DFT results

tetragonal BaTiO3 in P4mm by WC (remark: doubtful) -> hole mass (harmonic mean over directions) 1.256 m_e
ScInGa2O6 in R3, +1.5% biaxial strain in the (0001) plane by DFT-PBEsol (remark: doubtful) -> hole mass (harmonic mean over directions) 2.340 m_e
LaTiNO2 in Pmma by DFT (LDA) -> hole mass (harmonic mean over directions) 0.392 m_e
γ-trisilicon tetranitride by r²SCAN+D3(BJ) (remark: doubtful) -> hole mass (harmonic mean over directions) 0.772 m_e
Sn4ZnS5 in I4/mmm by DFT-r2SCAN (remark: doubtful: the gap is so narrow that the bands may be inverted) -> hole mass (harmonic mean over directions) 0.248 m_e
cubic barium zirconium oxide in Pm-3m, -2.4% uniaxial strain along [110] by PW91 (remark: doubtful) -> hole mass (harmonic mean over directions) 1.291 m_e
SrI2 in Fm-3m, -1.5% biaxial strain in the (001) plane by DFT-PBE -> hole mass (harmonic mean over directions) 0.601 m_e, energy relative to the unstrained cell 4.379 meV/atom, mean in-plane stress, positive in tension -0.859 GPa
Cs3AgO in P6_3/mmc, -3% biaxial strain in the (10-10) plane, other dimensions held by DFT-PBEsol (remark: doubtful) -> hole mass (harmonic mean over directions) 1.042 m_e